r²SCAN+rVV10 with HSE06 band edges run on P-3m1 Ta2C(0001) on Fm-3m Cs2GeF6(111) (remark: this method failed a lab check: a barrier's change between two metals on one substrate) finished: electron injection barrier = 1.49 eV, hole injection barrier = 7.30 eV
r²SCAN+rVV10 run on NbC (100)/1L-PdSe2 contact (remark: the sheet didn't stay whole) finished: work of separation without relaxation = 1.16 J/m2, vertical distance between the monolayer and the surface = 2.73 Å, contact work function = 3.72 eV, vacuum-level shift ΔE_vac upon sheet adsorption = 1.07 eV
r²SCAN+rVV10 run on NdOBr (001) with a Nb (100) overlayer (remark: this method failed a lab check: work of separation) finished: work of interfacial separation = 0.630 J/m2
r²SCAN+rVV10 run on CsAu (100) with a BaSnO3 (100) overlayer, lattice match 2 finished: work of interfacial separation = 0.821 J/m2, d_min (film–substrate) = 2.89 Å, interfacial dipole = 3.65 eV
r²SCAN run on rubidium cyanate (space group Ima2, no. 46) finished: magnetic moment per atom = 0.0 Bohr magnetons per atom
r²SCAN+rVV10 with HSE06 band edges run on MgSe (100) on top of TaON (111) finished: VBO (MgSe relative to TaON) = 1.47 eV, CBO (MgSe relative to TaON) = 0.932 eV
r²SCAN+rVV10 run on I-42d AgInTe2(110) on F-43m BN(110) finished: work of interfacial separation = 0.260 J/m2, d_min (film–substrate) = 3.09 Å, interfacial dipole = -0.265 eV
r²SCAN run on Ir2Zr2Ca (103) surface (space group I4/mmm, no. 139) finished: surface formation energy = 1.5 J/m2
r²SCAN+rVV10 run on stack of two CaMgP2Se6 monolayers (remark: this method failed a lab check: work of separation) finished: interlayer separation energy = 0.222 J/m2
r²SCAN+rVV10 run on Cu (100) with a Pd5B2 (201) overlayer, lattice match 3 finished: work of interfacial separation = 3.29 J/m2, d_min (film–substrate) = 2.08 Å, contact potential difference (CPD) = 0.245 eV
r²SCAN+rVV10 run on AlGaN2 (010) [wurtzite (10-10)] with a Cu3AsS4 (110) overlayer finished: work of interfacial separation = 0.798 J/m2, d_min (film–substrate) = 1.94 Å, interfacial dipole = 0.0643 eV
r²SCAN+rVV10 run on tetragonal ZrO2 (001) with a Nb (110) overlayer, lattice match 3 (remark: this method failed a lab check: work of separation) finished: work of interfacial separation = 2.58 J/m2